{"formula": "reaction Ru(PhEt)(chd)* → Ru(cyclo[CH2CHCHCHCHCH])(PhEt)* + H* on Ru(0001) precovered with 7.5 NH per nm²", "case": "1.59 nm² cell, PhEt: ethylbenzene, chd: 1,3-cyclohexadiene", "xc": "optB88-vdW//rev-vdW-DF2", "remark": "the same calculation in rev-vdW-DF2 missed its lab check on clean surfaces' barriers; any barrier to entering the layer is left out", "TS energy vs. gas-phase reactant [eV]": -0.28}
{"formula": "unimolecular gas-phase decomposition of Hf(NCO)2 to Hf(NCO) + NCO", "xc": "B2GP-PLYP-D3(BJ)//ωB97X-D3(BJ)", "remark": "not checked against measurements", "BDE(0 K) [eV]": 5.56}
{"formula": "second transition state in the aqueous cleavage of the Ge-H bond of Ge(SiH3)F2-H (a cluster model of SiGe) by water", "case": "3 further explicit waters, in pure water, associative path; at this point: Ge-H breaks and H transfer", "xc": "ωB97M-V/SMD//B3LYP-D4", "Ge-H Wiberg bond order (bond to the leaving group)": 0.32, "partial charge on the central Ge from IAO population analysis [e]": 1.30, "IAO partial charge of the leaving hydrogen atom [e]": -0.23}
{"formula": "gas-phase dissociation BMeCl2⁻ → BCl2⁻ + CH3", "xc": "ωB97M-V//ωB97X-D3(BJ)", "remark": "not checked against measurements; the ion is at best metastable", "reaction energy for dissociation at 0 K [eV]": 3.14}
{"formula": "gas-phase dissociative electron attachment e⁻ + HfCpCl3 → HfCl3⁻ + Cp", "xc": "ωB97M-V//ωB97X-D3(BJ)", "remark": "not checked against measurements", "0 K thermochemical threshold energy [eV]": 3.22}
{"formula": "interstitial H in amorphous Ga-Zn-O with an Ga/Zn atomic ratio of 1/2", "xc": "HSE06 (relaxed in HSE06)", "remark": "a learned potential made the glass; probably too shallow; leaves out levels buried in the valence band", "scatter (standard deviation) over sites of the occupied Kohn-Sham level of H, q = -1 [eV]": 0.24}
{"formula": "reactant complex of the gas-phase reaction Si(CH3)2(N(CH3)2)2 + Si(O)(OSiH3)2 → Si(CH3)2(N(CH3)2)(OSi(OSiH3)2(N(CH3)2))", "case": "singlet; second reactant: a molecular model of a silanone, which is an Si=O; surface modeled: silica", "xc": "ωB97M-V//ωB97X-D3(BJ)", "remark": "not checked against measurements", "relative enthalpy ΔH at 298 K (isolated reactants taken as zero) [kJ mol⁻¹]": -184.3}
{"formula": "β-Si3N4", "sg": "P63/m", "case": "Sb on Si's site, charge +1, no free-carrier scattering, 1e20 defects/cm³, averaged over directions", "xc": "HSE06 (partly with r²SCAN force constants) + T-matrix and Boltzmann transport", "remark": "the same calculation in r2SCAN missed its lab check on dopants that give free carriers; the defect's scattering is probably a little low; may not be converged in the phonon mesh; this method makes the pure crystal's conductivity far too high", "additional thermal resistivity at room temperature [m K/kW]": 8.9}
{"formula": "the reaction MoOCl4* + Si* → MoOCl3* + SiCl* on Si-terminated tetragonal MoSi2(112)", "xc": "r²SCAN+rVV10//rev-vdW-DF2", "remark": "this method puts whole depositions too far uphill; the surface itself rearranges", "reaction energy E_rxn, non-interacting separate adsorbates [eV]": -0.94}
{"formula": "a 5-atom Re cluster on W(110)", "case": "lowest flat-lying form", "xc": "r²SCAN+rVV10", "minimum Re–Re distance within the cluster [Å]": 2.49, "d_min(W_surf) [Å]": 2.40, "total Bader charge of the cluster [e]": -1.92, "Σm_Hirshfeld over the cluster atoms (spin only) [μB]": 0.0, "cluster–support adhesion energy, E_adh (gas-phase cluster fixed in the adsorbed geometry as reference, positive for binding) [eV]": 23.25}
{"formula": "3C-SiC crystal (F-43m) with 1.8×10²¹ phosphorus atoms per cubic centimeter incorporated on 3.7% of its carbon sites", "case": "periodic array of neutral dopants, at the undoped r2SCAN lattice, no spin-orbit coupling", "xc": "LAK on r²SCAN geometries", "remark": "the same calculation in HSE06 missed its lab check", "electron effective mass from the plasma frequency (undoped host, rigid bands, same n) [mₑ]": 0.388, "unscreened ħω_p (undoped host, rigid bands, same electron concentration) [eV]": 2.52}
{"formula": "added Mo atom in a-Zr41Si11N48", "case": "relaxed from the largest voids, mean over sites", "xc": "DFT-r2SCAN", "remark": "a learned potential made the glass", "Bader effective charge of Mo at its stable site, positive for electron loss [e]": 0.63, "volume assigned to molybdenum at rest by Bader partitioning of the charge density [Å3]": 17.1, "Mo magnetic moment at the energy minimum [μB]": 0.0, "relaxed NN distance around Mo [Å]": 2.09}